SevenNet-l3i5 (machine-learned potential) gives Sc₃SnN₂ in No. 194 (remark: without LO-TO splitting) a highest phonon wavenumber at q = 0 (without LO–TO splitting) of 516 1/cm.
PET-OMat-S (machine-learned potential) predicts that Sc₃Au₂Hg in No. 123 (remark: without LO-TO splitting) has a highest phonon wavenumber at q = 0 (without LO–TO splitting) of 218 1/cm.
SevenNet-l3i5 (machine-learned potential) predicts that Ag4AlGa3Te8 in C2 (remark: without LO-TO splitting) has a highest phonon wavenumber at q = 0 (without LO–TO splitting) of 284 1/cm.
PET-OMAD-S (machine-learned potential) gives Re₂Ag in No. 69 (remark: without LO-TO splitting) a highest phonon wavenumber at q = 0 (without LO–TO splitting) of 206 1/cm.
GGA-PBEsol predicts that MoRu₂Co in No. 25 (remark: without LO-TO splitting) has a highest phonon wavenumber at q = 0 (without LO–TO splitting) of 238 1/cm.
PET-OMat-S (machine-learned potential) predicts that Hf₂Mn₃Ni in No. 166 (remark: without LO-TO splitting) has a highest phonon wavenumber at q = 0 (without LO–TO splitting) of 316 1/cm.
GGA-PBEsol gives Ir8Li3HgGe4 in I4/mmm (remark: without LO-TO splitting) a highest phonon wavenumber at q = 0 (without LO–TO splitting) of 447 1/cm.
SevenNet-0 (machine-learned potential) gives CaLaPTe in No. 160 (remark: without LO-TO splitting) a highest phonon wavenumber at q = 0 (without LO–TO splitting) of 222 1/cm.
GGA-PBEsol predicts that In₄B₂P₃As₃ in No. 156 (remark: without LO-TO splitting) has a highest phonon wavenumber at q = 0 (without LO–TO splitting) of 715 1/cm.
MACE-MPA-0+D3(BJ) (machine-learned potential) gives Al6NP3As2 in Pm (remark: without LO-TO splitting) a highest phonon wavenumber at q = 0 (without LO–TO splitting) of 595 1/cm.
GGA-PBEsol predicts that SnZnSSe in No. 160 (remark: without LO-TO splitting) has a highest phonon wavenumber at q = 0 (without LO–TO splitting) of 295 1/cm.
GGA-PBEsol predicts that K₂Ga₂As₃ in No. 14 (remark: without LO-TO splitting) has a highest phonon wavenumber at q = 0 (without LO–TO splitting) of 251 1/cm.
HISS gives PuSi₃ in No. 221 (remark: not the ground state; doubtful; without LO-TO splitting) a highest phonon wavenumber at q = 0 (without LO–TO splitting) of 277 1/cm.
HSE predicts that infinite-layer nickelate GdNiO₂ (remark: without LO-TO splitting) has a highest phonon wavenumber at q = 0 (without LO–TO splitting) of 628 1/cm.
MACE-MPA-0 (machine-learned potential) predicts that Y4BiSbS4 in P4/mmm (remark: without LO-TO splitting) has a highest phonon wavenumber at q = 0 (without LO–TO splitting) of 311 1/cm.
MACE-MPA-0 (machine-learned potential) gives NbMnIrAl in No. 216 (remark: without LO-TO splitting) a highest phonon wavenumber at q = 0 (without LO–TO splitting) of 287 1/cm.